At the self-consistent HSE06 on r²SCAN+rVV10 geometries level, a metal–ferroelectric–metal stack (P4mm BaTiO₃ (001) film, RuAl (001) electrodes with Ru termination, short-circuited) (17 cation layers, TiO₂-terminated, CsCl-type RuAl strained to match the film, abrupt interfaces, single domain) (remark: the same calculation in HSE06 missed its lab check; the electrode is strained by up to 5.9%; carriers spilled into the film in r2SCAN+rVV10, so barriers and fields reflect a pinned band edge, not the interface; a hybrid is unreliable in the metal) shows a Schottky barrier for electrons Φ_Bn (P away from the contact) of 1.07 eV, an electron Schottky barrier height with polarization pointing toward the interface of 0.24 eV, a Φ_p (P pointing away from the interface) of 2.24 eV and a Φ_p (P pointing toward the interface) of 3.08 eV. At the DD-PBE0 on HSE06 geometries level, Mn on Si's site in Si2N2O (Cmc21) (charge -1, spin 2, about C1 symmetry) shows a net unpaired spin on all manganese atoms combined of 3.71 electrons, a net unpaired spin on all nitrogen atoms combined of 0.13 electrons, a net unpaired spin on all oxygen atoms combined of 0.09 electrons and a net unpaired spin on all silicon atoms combined of 0.07 electrons. According to r²SCAN, Ta in bcc W at the Σ = 3 symmetric tilt boundary, GB plane (112), rotation axis [11̄0] (solute coverage of one atom per 0.74 nm²) (remark: not checked against measurements) has an energy change on moving the solute from a substitutional site in bulk W to its most stable site on either fracture surface of -0.12 eV. At the PBEsol on HSE06 geometries level, Cl on O's site next to Ta on Zr's site in monoclinic ZrO2 (P21/c) (charge 0, spin 1, on the O site with 3 Zr at a mean 2.09 Å, about C1 symmetry, nucleus: O with 3 Zr at 2.15 to 2.21 Å and 1 Ta at 2.16 Å, 2.16 Å from the atom with the most spin) shows an isotropic part of the ¹⁷O hyperfine tensor of 0.35 MHz, a ¹⁷O anisotropic hfi parameter (A∥ − a)/2 of 2.31 MHz and a N↑ − N↓ in the atom's Voronoi cell of 0.082 electrons. According to HSE, Be replacing B paired with C replacing N (Be_B–C_N) in zinc blende BN (charge -1, spin 1/2, about C3v symmetry, nucleus: B with 1 C at 1.55 Å and 3 N at 1.57 to 1.59 Å, 1.55 Å from the atom with the most spin, mean of 3 alike) (remark: in a test radical the isotropic part was over 25% off the all-electron value) has a smallest-magnitude principal value of the ¹¹B hyperfine tensor of -8.13 MHz, a principal ¹¹B hyperfine coupling constant with the second-largest absolute value of -17.1 MHz, a ¹¹B hyperfine tensor eigenvalue of largest magnitude of -17.7 MHz and a core polarisation term of the ¹¹B isotropic HFCC of 1.21 MHz. At the LDA level, a bilayer of H-MoSTe (S-Mo-Te from the bottom) on H-MoSTe (Te-Mo-S from the bottom) midway between AbA BaB and AbA CbC stacking (stacking sequence read from the bottom up, capital letters denote anions) (remark: not checked against measurements; rough, as the gap is nearly or fully closed) shows a total energy minus that of the AbA BaB stacking sequence of 13.36 meV per unit cell and an interlayer distance between facing atomic planes of 2.944 Å. At the ωB97X-D3(BJ) level, the gas-phase reaction Co(tmeda)Cl₂ + AlH(CH₃)₂ → CoH(tmeda)Cl + Al(CH₃)₂Cl (tmeda: tetramethylethylenediamine) shows a first reactant's reacting Co–Cl bond length of 2.21 Å, a Mayer bond order of the first reactant's reacting cobalt–chlorine bond of 0.85, a Hirshfeld partial charge on the Co atom of the first reactant of 0.26 e, a length of the reacting Al–H bond in the second reactant of 1.59 Å, a Mayer bond index for the Al-H bond that reacts in the second reactant of 0.94 and a q_Hirshfeld(Al) in reactant 2 of 0.55 e. According to r²SCAN+rVV10, the reaction SH* → S* + H* (decomposition of an adsorbed fragment; the group's H moves to a surface Ge atom that is two bonds from its site, and its S atom bonds to a surface Ge atom that is bonded to its site) at the two atoms of one dimer (Ge-SH and Ge-H) on clean Ge(001)-(2×1) apart from the reaction site (lateral cell area of 2.56 nm²) has a length of the newly formed H-Ge bond in the product of 1.54 Å and a length of the newly formed S-Ge bond in the product of 2.31 Å.